Computed values

* tetragonal IrNiAs [P4/nmm, no. 129]: LAK (remark: doubtful: the average over energy may be far from the value at the Fermi level itself, and can even change the other way) DOS within ~0.4 eV of EF 0.231 states/eV per atom